Calculated properties

At the DFT-HSE06 level, hexagonal GeSb4Te7 (P-3m1) shows a calculated bandgap of 0.54 eV. In experiments on GeSb4Te7 (amorphous), the optical gap is 0.5 eV (film, optical transmission).
According to r2SCAN+rVV10, CuGaSn (F-43m) has a calculated bandgap of 0.00 eV.
At the DFT-HSE06 level, La2AgIn3 (P3m1) shows a calculated bandgap of 0.00 eV.
At the DFT (LDA) level, PbCl2-type SnCl2 shows a calculated bandgap of 2.83 eV. In experiments on it, the band gap is 3.9 eV.
According to DFT-r2SCAN, Mg6IrRh2 (P-3m1) has a calculated bandgap of 0.00 eV.
At the DFT-HSE06 level, ScKS2 (R-3m) shows a calculated bandgap of 2.83 eV.
According to HISS, SrLa2S2F4 (I4/mmm) has a calculated bandgap of 3.13 eV.
According to DD-r2SCANH, KNaLiVSe4 (I-4) has a calculated bandgap of 2.40 eV.
According to DFT-HSE06, Ta2Nb2AsN3 (Pmm2) has a calculated bandgap of 0.40 eV.
According to LAK, KBSiS4 (I-4) has a calculated bandgap of 4.12 eV.
At the GLLB-SC level, Sc2GeSe4 (Fd-3m) shows a calculated bandgap of 1.53 eV.
According to DFT-r2SCAN, Sr2HfO4 (Pbam) ((001) biaxial strain, ε = -1.5%) has a calculated bandgap of 3.95 eV.